{"compound": "InSe₁₆Sm₇Tl₈", "space_group": "C2/m", "method": "r2SCAN+rVV10", "remark": "4f levels left out", "calculated E_g [eV]": 0.41}